Computed values

| crystal | case | functional | remark | E_vac(with adsorbate) − E_vac(without adsorbate) [eV] |
|---|---|---|---|---|
| α-cristobalite SiO₂ (101) with a trimethylsiloxy grafting density of 2.4 nm⁻² and a surface OH density of 2.4 nm⁻² | reacted acetic acid (turned into C3H7O2 (with CH3 from the slab, on Si)), θ = 0.61 nm⁻² | r2SCAN on r2SCAN+rVV10 geometries | one of several forms of this termination; other products may be lower | -0.18 |